Cu [Fm3̄m, #225], substrate-free layer, 1.24 nm thick, parallel to the (111) plane, 6 atomic planes, ordered array of 9 Cl adatoms per nm² on the upper surface, at 300 K, current flow in the [101̄] direction, resolved by projecting onto atom-centered spheres | r2SCAN (remark: the adsorbed atoms are so close that they probably repel and overlap) | fraction of the ballistic conductance carried by layer 6 from the top: 16.3 %
TiAlN2 [I41/amd], interstitial I, I takes a site of N and pushes that atom out, under 1 bar each of HI and H2, if no compound forms | r2SCAN+rVV10 on rescaled r2SCAN geometries (remark: not checked against measurements; the small cell strains the interstitial, raising its energy) | log₁₀ ceq (dissolved I atoms per host atom, T = 100 °C): -202.2 | log₁₀ ceq (dissolved I atoms per host atom, T = 400 °C): -114.6 | log₁₀ ceq (dissolved I atoms per host atom, T = 800 °C): -73.9
transition state for gas-phase ligand exchange between Al(CH₃)₂Cl and SiCl(CH₃)₃ to give Al(CH₃)Cl₂ and Si(CH₃)₄, S = 0 pathway | ωB97X-D3(BJ) | interatomic distance R(Al-C) of the cleaving bond: 2.02 Å | Mayer bond order of the scissile aluminum–carbon bond: 0.78 | interatomic distance R(Si-Cl) of the cleaving bond: 2.55 Å | Mayer bond order of the scissile silicon–chlorine bond: 0.44 | length of the developing aluminum–chlorine bond: 2.22 Å | Mayer bond order of the developing aluminum–chlorine bond: 0.74
amorphous indium gallium oxide with an atomic In:Ga ratio of 1:2, O atom (bonded to 2 In and 1 Ga; 3.75 Å from the defect) at an O vacancy (charge +2; the missing O was bonded to 2 In and 2 Ga; nearest metals In at 2.0 Å, Ga at 2.3 Å, Ga at 2.4 Å, In at 2.5 Å and In at 3.5 Å) | r2SCAN (remark: not checked against measurements; a learned potential made the glass; without the cell's charged background, about 0.2 eV higher per unit of positive charge; with the core hole its sign may differ) | O 1s binding energy shift without final-state effects, relative to the O average in the defect-free film: -0.42 eV | O 1s binding energy shift in the initial-state approximation, relative to the same atom without the defect: 0.00 eV
alpha-Al₂O₃, Ge-Zn pair (Ge_{Al}–Zn_{Al}), charge +1, spin 1/2, about C1 symmetry, nucleus: O with 3 Al at 1.87 to 1.94 Å and 1 Zn at 2.08 Å, 2.58 Å from the atom with the most spin | HSE06 | smallest-magnitude principal value of the ¹⁷O hyperfine tensor: 6.87 MHz | ¹⁷O A-tensor eigenvalue of intermediate magnitude: 6.93 MHz | largest-magnitude principal value of the ¹⁷O hyperfine tensor: -99.8 MHz | core spin-polarisation contribution to A_iso(¹⁷O): 29.7 MHz
4H-SiC, S-C pair (S_{C}–Cᵢ), 4H polytype, charge +1, spin 1/2, on the hexagonal site of C, about C1 symmetry, nucleus: Si with 3 C at 1.80 to 1.85 Å and 1 S at 2.19 Å, 2.31 Å from the atom with the most spin | r2SCAN on HSE06 geometries (remark: the isotropic part lacks core polarization) | ²⁹Si isotropic hyperfine coupling constant: -60.1 MHz | ²⁹Si anisotropic hyperfine parameter b (with A∥ = a + 2b): -5.66 MHz
zinc-blende InP, N-P pair (N_{P}–P_{In}), charge 0, C3v symmetry, local vibrational mode: the highest of 7 found about its light atoms, 2-fold degenerate | r2SCAN (remark: further local modes may be missing) | harmonic ¹⁴N → ¹⁵N isotope shift for the defect N atom: -18.7 1/cm
amorphous In-Ga-Zn oxide (In:Ga:Zn = 2:1:3), O atom (bonded to 2 In and 1 Ga; 2.83 Å from the defect) at an O vacancy holding one H (charge -1; as H on metal; the missing O was bonded to 2 In and 2 Zn; nearest metals In at 1.4 Å, In at 2.3 Å, Zn at 2.4 Å, Zn at 3.1 Å and Zn at 3.1 Å) | HSE06 on r2SCAN geometries (remark: such values missed their lab check; a learned potential made the glass; it may ionize in a larger cell; metals trap two of the electrons, and in HSE06 such forms are almost never as stable as charge +1) | ¹⁷O quadrupole coupling C_Q (eQV_zz/h): 4.69 MHz
gas-phase dissociative electron attachment e⁻ + RuH(iPr-amd)(CO)2 → Ru(iPr-amd)(CO)2⁻ + H, iPr-amd: N,N'-diisopropylacetamidinato | PBE0-D3(BJ)//ωB97X-D3(BJ) (remark: not checked against measurements) | 0 K thermochemical threshold energy: 1.07 eV
Mg at the Σ11 (113)[11̄0] STGB in bcc Mo, one solute per 0.99 nm² of boundary area | PBEsol (remark: the same calculation in r2SCAN missed its lab check) | segregation energy at the most stable site, relative to a substitutional site in bulk Mo (negative = favorable segregation): -1.10 eV
gaseous IrMeCl3, name: trichloro(methyl)iridium | binary-encounter-Bethe (BEB) theory on G0W0 levels//ωB97X-D3(BJ) (remark: not checked against measurements) | 10 eV total electron ionisation (EI) cross-section: 0.0915 Å² | 12 eV total electron ionisation (EI) cross-section: 0.725 Å² | 15 eV total electron ionisation (EI) cross-section: 3.14 Å² | 20 eV total electron ionisation (EI) cross-section: 7.94 Å² | 30 eV total electron ionisation (EI) cross-section: 14.2 Å² | 50 eV total electron ionisation (EI) cross-section: 19.0 Å²
a 2-atom Pd cluster on bare rutile TiO2(110), lowest form found, unreacted with the surface | PBEsol (remark: the same calculation in r2SCAN+rVV10 missed its lab check; depends on the slab's thickness) | average adatom–adatom binding energy per atom of the cluster, isolated-adatom reference (positive = attractive): 0.42 eV | detachment energy of one atom to an isolated adatom: 0.85 eV | energy per metal atom referenced to the bulk phase of the metal: 2.16 eV | average binding energy per atom of the supported cluster, free-atom reference (positive = bound): 2.28 eV
Rh(hfac)(CO)₂* → Rh(CF₃C(O)CC(CF₃)O)(CO)₂* + H* on Rh(111) + 7.6 O/nm², 1.57 nm² cell, hfac: hexafluoroacetylacetonate | harmonic transition-state theory on rev-vdW-DF2 (remark: this method missed its lab check on clean surfaces' barriers; the layer rearranges into a higher form than its reference, and a lower one may exist; the layer has a lower arrangement that the search missed; the barrier may be too high, as the path starts above the reactants' lowest state; the surface itself rearranges; the search may have missed a lower arrangement of the layer; may be too fast, as any rise to the separated fragments isn't counted) | log10(kf/s⁻¹) at 200 °C: -12.8 | log10(kf/s⁻¹) at 300 °C: -8.4 | log10(kf/s⁻¹) at 400 °C: -5.3
wurtzite AlN [P6₃mc, #186], Sc-vacancy pair (Sc_{Al}–Vac_{N}), charge -2, spin 1/2, about C1 symmetry, nucleus: Al with 4 N at 1.85 to 1.90 Å, 5.28 Å from the atom with the most spin | HSE06 | ²⁷Al nuclear quadrupole coupling constant (NQCC): -3.60 MHz | asymmetry parameter η: 0.57 | Voronoi spin population of the atom: 0.009 electrons | s-orbital spin population in the atom's PAW sphere: 0.003 electrons | p-projected spin magnetization within the atom's PAW sphere: 0.003 electrons | d-projected spin magnetization within the atom's PAW sphere: 0.001 electrons
[V(H₂PO₄)(H₂O)₅]²⁺ in aqueous solution, octahedral, triplet, ligand bound by 1 phosphoryl O, protonated at phosphoryl O ×2; ligand, in any protonation state: phosphate | B3LYP-D4/C-PCM with 12 explicit outer waters | average V–O(phosphoryl) bond length: 1.945 Å | average vanadium–water bond length: 2.042 Å | number of hydrogen bonds donated to outer-sphere water molecules: 9 | no. of H-bonds accepted from outer H₂O: 3
α-cristobalite SiO2(101) with 4.9 single silanols per nm², band of the Hf-O stretch of OH bonded to Hf (mixed with the bend of OH bonded to Hf; the 2nd highest in wavenumber of 3 such; one mode per cell) at the reacting site before the step Hf-O-H* + ZnEt2 → Hf-O-ZnEt* + C2H6 (earlier: HfCl4 binds at O-H and loses Cl as HCl, then H2O replaces the grafted group's Cl with OH, releasing HCl (three times)), 1.6 nm² cell | r2SCAN+rVV10 (remark: less sure, as it couples to atoms that were held) | relative weight of the specified vibration in the band: 52 %
the gas-phase dissociative electron attachment e⁻ + SePh2 → SePh⁻ + Ph | r2SCAN-D4//ωB97X-D3(BJ) (remark: not checked against measurements) | 0 K thermochemical threshold energy: 0.64 eV
baddeleyite-type HfO₂, C-Nb pair (C_{O}–Nb_{Hf}), charge 0, spin 1/2, on the O site with 4 Hf at a mean 2.20 Å, about C1 symmetry, nucleus: Nb with 6 O at 1.95 to 2.30 Å and 1 C at 2.00 Å, part of the defect, 2.0 Å from the atom with the most spin | r2SCAN on HSE06 geometries (remark: not checked against measurements; this charge is never the stable one) | eQV_zz/h of the ⁹³Nb nucleus: 97.1 MHz
clean rutile SnO₂ (110) surface, ordered monolayer of the thiol C12H23F3S (R-SH → RS* + H*, R = 12,12,12-trifluorododecyl, H* on a surface anion), molecular coverage 3.11 nm⁻², 2 per periodic cell | BEEF-vdW on rev-vdW-DF2 geometries (remark: not checked against measurements; sensitive to the slab's thickness) | ΔE_rxn per molecule (vs uncoated surface + gas, negative if favourable): -2.13 eV
MoP [P6̄m2, #187], substrate-free layer, 3.02 nm thick, parallel to the (0001) plane, 19 atomic layers thick, Mo-terminated top and bottom, top side covered with 5.5 ordered O adatoms per nm², current in the [112̄0] direction at 300 K, site-projected within atomic spheres | r2SCAN | fraction of the ballistic conductance carried by the adsorbed O atoms: 0.4 % | ballistic conductance projected onto layer 1 from the top (Mo), normalised to the total: 8.8 % | ballistic conductance projected onto layer 2 from the top (P), normalised to the total: 0.2 % | ballistic conductance projected onto layer 3 from the top (Mo), normalised to the total: 10.6 % | ballistic conductance projected onto layer 4 from the top (P), normalised to the total: 0.4 % | ballistic conductance projected onto layer 5 from the top (Mo), normalised to the total: 9.1 %
CaF2 [Fm-3m], vacancy of Ca next to interstitial F, in its lowest form at each charge | r2SCAN (remark: not checked against measurements) | lowest diagonal component of the elastic dipole tensor in its principal axes, for charge state -1 and a Fermi level at the valence band edge (positive if it swells the crystal): 5.4 eV | intermediate principal value of the elastic dipole tensor (positive = expansive) for charge state -1, Fermi level at the VBM: 9.0 eV | elastic dipole tensor, max. principal value (q = -1, EF at VBM, > 0 for expansion): 9.0 eV
Ge-I, substitutional Ir dopant (Ir_{Ge}), charge state -1 | r2SCAN + T-matrix (remark: not checked against measurements; rough, as its electronic state depends on the k-points) | frequency of the lowest phonon-scattering resonance, sharp or broad, determined from scattering phase shifts: 0.94 THz
amorphous indium zinc oxide with an atomic In:Zn ratio of 1:2, O atom (neighbours Zn at 1.93 Å (which has 4 O), Zn at 2.02 Å (4 O), In at 2.18 Å (6 O), In at 2.29 Å (4 O); 3.2 Å from the defect) at an O vacancy holding one H (charge -1; as H on metal; the missing O was bonded to 2 In and 2 Zn; nearest metals Zn at 1.9 Å, In at 2.1 Å, In at 2.3 Å, Zn at 2.7 Å and Zn at 3.2 Å) | HSE06 ΔSCF on r2SCAN geometries (remark: not checked against measurements; a learned potential made the glass; it may ionize in a larger cell; metals trap two of the electrons, and in HSE06 such forms are almost never as stable as charge +1; without the cell's charged background, about 0.2 eV higher per unit of positive charge) | oxygen 1s core-level binding energy minus its mean value in the film without defects: -0.63 eV
amorphous indium gallium oxide with an atomic In:Ga ratio of 1:5, Ga atom (bonded to 5 O; 3.92 Å from the defect) at an O vacancy (charge 0; the missing O was bonded to 1 In and 2 Ga; nearest metals In at 1.4 Å, Ga at 1.5 Å, Ga at 2.5 Å, In at 3.4 Å and Ga at 3.6 Å) | r2SCAN (remark: such values missed their lab check; a learned potential made the glass) | ⁷¹Ga NMR quadrupolar coupling parameter C_Q: 13.7 MHz | electric field gradient asymmetry parameter: 0.75